* Ba3Ti2O7 (barium titanium oxide) (Fmm2): hybrid DFT (HSE06) theoretical Eg 3.70 eV
* Zn2SnSe2S2 (C2): DFT (PBEsol) theoretical Eg 1.10 eV
* Sn2Zn2Se3Te (Cm): DFT (PBEsol) theoretical Eg 0.22 eV
* SrPdZn4 intermetallic (F-43m), at the lattice parameters of SrPdAu4: DFT (r2SCAN) theoretical Eg 0.00 eV